First-principles data

Nb2W3Sn (Cmmm) | PET-OMat-S (machine-learned potential) (remark: without LO-TO splitting) | highest phonon wavenumber at q = 0 (without LO–TO splitting) 227 cm-1
FePt2Zn intermetallic (P4/mmm) | DFT (PBEsol) (remark: without LO-TO splitting) | highest phonon wavenumber at q = 0 (without LO–TO splitting) 263 cm-1
Y2AsP (P4/mmm) | SevenNet-0 (machine-learned potential) (remark: without LO-TO splitting) | highest phonon wavenumber at q = 0 (without LO–TO splitting) 235 cm-1
InZr4SiC2 (P-6m2) | SevenNet-l3i5 (machine-learned potential) (remark: without LO-TO splitting) | highest phonon wavenumber at q = 0 (without LO–TO splitting) 495 cm-1
Sc3YBN5 (Imm2) | MACE-MPA-0 (machine-learned potential) (remark: without LO-TO splitting) | highest phonon wavenumber at q = 0 (without LO–TO splitting) 642 cm-1
copper tin antimonide (CuSnSb2) (I-42d) | DFT (PBEsol) (remark: without LO-TO splitting) | highest phonon wavenumber at q = 0 (without LO–TO splitting) 213 cm-1
C2H6N4Se2 (P21/c), at 1.5 GPa | PET-MAD-S 1.6+D3(BJ) (machine-learned potential) (remark: without LO-TO splitting) | highest phonon wavenumber at q = 0 (without LO–TO splitting) 3316 cm-1
AuSbSn (R-3m) | PET-OMat-S (machine-learned potential) (remark: without LO-TO splitting) | highest phonon wavenumber at q = 0 (without LO–TO splitting) 129 cm-1
Pb2MgS2Se (I4mm) | PET-OMAD-S (machine-learned potential) (remark: without LO-TO splitting) | highest phonon wavenumber at q = 0 (without LO–TO splitting) 306 cm-1
molybdenum titanium nitride (MoTi4N5) (I4/mmm) | SevenNet-0 (machine-learned potential) (remark: without LO-TO splitting) | highest phonon wavenumber at q = 0 (without LO–TO splitting) 526 cm-1
hafnium nickel germanide (HfNiGe) (P21/m) | PET-OMat-S (machine-learned potential) (remark: without LO-TO splitting) | highest phonon wavenumber at q = 0 (without LO–TO splitting) 273 cm-1
barium lutetium bismuth oxide (Ba2LuBiO6) (C2/m) | DFT (PBEsol) (remark: without LO-TO splitting) | highest phonon wavenumber at q = 0 (without LO–TO splitting) 663 cm-1